Computed values

r²SCAN gives RbY3F10 [Fm-3m, #225] a V_zz(Rb) of 0.00 ×10²¹ V/m², a V_zz(Y) of 3.43 ×10²¹ V/m² and a η_Q(Y) of 0.00.
r²SCAN predicts that TiTaCrRh [P4mm, #99] has a V_zz(Rh) of -6.40 ×10²¹ V/m² and a η_Q(Rh) of 0.00.
r²SCAN+U+rVV10 predicts that Rb2TlVCl6 [P21/m] has a V_zz(Tl) of -5.66 ×10²¹ V/m², a η_Q(Tl) of 0.58, a V_zz(V) of 7.44 ×10²¹ V/m², a η_Q(V) of 0.12, a magnitude of the V quadrupole coupling constant of 9.35 MHz and a highest zero-field quadrupole resonance frequency of the V nuclei of 2.00 MHz.
r²SCAN+U+rVV10 gives Rb2VCl4F2 [C2/m, #12] a V_zz(Rb) of -1.13 ×10²¹ V/m², a η_Q(Rb) of 0.43, a magnitude of the Rb quadrupole coupling constant of 3.64 MHz, a highest zero-field quadrupole resonance frequency of the Rb nuclei of 1.88 MHz, a V_zz(V) of 0.60 ×10²¹ V/m² and a η_Q(V) of 0.71.
r²SCAN predicts that CaScSe2 [P4/nmm, #129] has a V_zz(Ca) of 1.82 ×10²¹ V/m², a η_Q(Ca) of 0.00, a magnitude of the Ca quadrupole coupling constant of 1.79 MHz, a highest zero-field quadrupole resonance frequency of the Ca nuclei of 0.385 MHz, a V_zz(Sc) of -1.82 ×10²¹ V/m² and a η_Q(Sc) of 0.00.
r²SCAN gives SrPdGa2 [R-3m, #166] a V_zz(Sr) of -1.93 ×10²¹ V/m², a η_Q(Sr) of 0.00, a magnitude of the Sr quadrupole coupling constant of 14.2 MHz, a highest zero-field quadrupole resonance frequency of the Sr nuclei of 2.37 MHz, a V_zz(Pd) of 5.04 ×10²¹ V/m² and a η_Q(Pd) of 0.00.
r²SCAN+rVV10 gives C20H14ClNO3 [P-1, #2] a V_zz(N) of -7.53 ×10²¹ V/m², a η_Q(N) of 0.24, a magnitude of the N quadrupole coupling constant of 3.72 MHz, a highest zero-field quadrupole resonance frequency of the N nuclei of 3.01 MHz, a V_zz(Cl) of 34.6 ×10²¹ V/m² and a η_Q(Cl) of 0.12.
r²SCAN gives YbZn2P2 [P-3m1, #164] a V_zz(Zn) of 1.04 ×10²¹ V/m², a η_Q(Zn) of 0.00, a magnitude of the Zn quadrupole coupling constant of 3.07 MHz, a highest zero-field quadrupole resonance frequency of the Zn nuclei of 0.921 MHz, a V_zz(P) of -0.86 ×10²¹ V/m² and a η_Q(P) of 0.00.
r²SCAN gives V3Mn4Co [P4/mmm, #123] a V_zz(Co) of -0.06 ×10²¹ V/m², a η_Q(Co) of 0.00, a magnitude of the Co quadrupole coupling constant of 0.650 MHz and a highest zero-field quadrupole resonance frequency of the Co nuclei of 0.139 MHz.
r²SCAN gives Ni2Pt3Au [P4/mmm, #123] a V_zz(Ni) of 2.91 ×10²¹ V/m², a η_Q(Ni) of 0.00, a magnitude of the Ni quadrupole coupling constant of 11.4 MHz and a highest zero-field quadrupole resonance frequency of the Ni nuclei of 5.70 MHz.
r²SCAN+U gives double perovskite Ca2CrSbO6 a V_zz(Ca) of -2.42 ×10²¹ V/m², a η_Q(Ca) of 0.22, a magnitude of the Ca quadrupole coupling constant of 2.39 MHz, a highest zero-field quadrupole resonance frequency of the Ca nuclei of 0.510 MHz, a V_zz(Cr) of -0.40 ×10²¹ V/m² and a η_Q(Cr) of 0.15.
r²SCAN gives In4GaSn2 [R-3m] a V_zz(Ga) of 6.46 ×10²¹ V/m², a η_Q(Ga) of 0.00, a magnitude of the Ga quadrupole coupling constant of 26.7 MHz, a highest zero-field quadrupole resonance frequency of the Ga nuclei of 13.4 MHz, a V_zz(Sn) of 6.61 ×10²¹ V/m² and a η_Q(Sn) of 0.00.
r²SCAN predicts that Na2SiN2 [Ibam, #72] has a V_zz(Na) of 1.92 ×10²¹ V/m², a η_Q(Na) of 0.96, a magnitude of the Na quadrupole coupling constant of 4.84 MHz, a highest zero-field quadrupole resonance frequency of the Na nuclei of 2.77 MHz, a V_zz(Si) of -1.90 ×10²¹ V/m² and a η_Q(Si) of 0.78.
r²SCAN predicts that SrIrZnGa2 [P4/mmm, #123] has a V_zz(Sr) of 0.21 ×10²¹ V/m², a η_Q(Sr) of 0.00, a magnitude of the Sr quadrupole coupling constant of 1.56 MHz, a highest zero-field quadrupole resonance frequency of the Sr nuclei of 0.261 MHz, a V_zz(Zn) of -16.2 ×10²¹ V/m² and a η_Q(Zn) of 0.00.
r²SCAN predicts that NpNi2Ge2 [I4/mmm, #139] has a V_zz(Ni) of 0.75 ×10²¹ V/m², a η_Q(Ni) of 0.12, a magnitude of the Ni quadrupole coupling constant of 2.94 MHz, a highest zero-field quadrupole resonance frequency of the Ni nuclei of 1.47 MHz, a V_zz(Ge) of 9.34 ×10²¹ V/m² and a η_Q(Ge) of 0.01.
r²SCAN predicts that Sc6SiSe2S3 [C2/m, #12] has a V_zz(Si) of -0.28 ×10²¹ V/m², a η_Q(Si) of 0.89, a V_zz(Se) of 1.20 ×10²¹ V/m² and a η_Q(Se) of 0.26.
r²SCAN gives CdAu2F8 [P4/mcc, #124] a V_zz(Cd) of 2.17 ×10²¹ V/m², a η_Q(Cd) of 0.00, a V_zz(F) of 22.1 ×10²¹ V/m² and a η_Q(F) of 0.17.
r²SCAN predicts that ZrMnAs [P-62m] has a V_zz(Zr) of 3.31 ×10²¹ V/m², a η_Q(Zr) of 0.80, a magnitude of the Zr quadrupole coupling constant of 14.1 MHz, a highest zero-field quadrupole resonance frequency of the Zr nuclei of 3.85 MHz, a V_zz(Mn) of -1.54 ×10²¹ V/m² and a η_Q(Mn) of 0.65.
r²SCAN+rVV10 predicts that ZnAl2Te2Se2 [P1] has a V_zz(Zn) of 0.38 ×10²¹ V/m², a η_Q(Zn) of 0.44, a magnitude of the Zn quadrupole coupling constant of 1.12 MHz and a highest zero-field quadrupole resonance frequency of the Zn nuclei of 0.326 MHz.
r²SCAN predicts that BaSr4In2 [R-3m, #166] has a V_zz(Ba) of 0.82 ×10²¹ V/m², a η_Q(Ba) of 0.00, a magnitude of the Ba quadrupole coupling constant of 4.67 MHz, a highest zero-field quadrupole resonance frequency of the Ba nuclei of 2.33 MHz, a V_zz(In) of 0.20 ×10²¹ V/m² and a η_Q(In) of 0.00.
r²SCAN+rVV10 gives C10H18Cu2N4O10 [P-1] a V_zz(Cu) of -8.24 ×10²¹ V/m², a η_Q(Cu) of 0.30, a magnitude of the Cu quadrupole coupling constant of 43.8 MHz and a highest zero-field quadrupole resonance frequency of the Cu nuclei of 22.3 MHz.
r²SCAN+rVV10 gives Rb2CuTaSe4 [Fddd, #70] a V_zz(Rb) of 1.09 ×10²¹ V/m², a η_Q(Rb) of 0.85, a magnitude of the Rb quadrupole coupling constant of 3.52 MHz, a highest zero-field quadrupole resonance frequency of the Rb nuclei of 1.96 MHz, a V_zz(Cu) of -1.26 ×10²¹ V/m² and a η_Q(Cu) of 0.47.
r²SCAN gives Sr2NiCu3As4 [P-4m2] a V_zz(Sr) of -0.66 ×10²¹ V/m², a η_Q(Sr) of 0.75, a magnitude of the Sr quadrupole coupling constant of 4.89 MHz, a highest zero-field quadrupole resonance frequency of the Sr nuclei of 0.777 MHz, a V_zz(Ni) of 0.80 ×10²¹ V/m² and a η_Q(Ni) of 0.00.
r²SCAN+rVV10 gives In5Bi2 [C2/m, #12] a V_zz(Bi) of 7.03 ×10²¹ V/m², a η_Q(Bi) of 0.18, a magnitude of the Bi quadrupole coupling constant of 71.7 MHz and a highest zero-field quadrupole resonance frequency of the Bi nuclei of 11.9 MHz.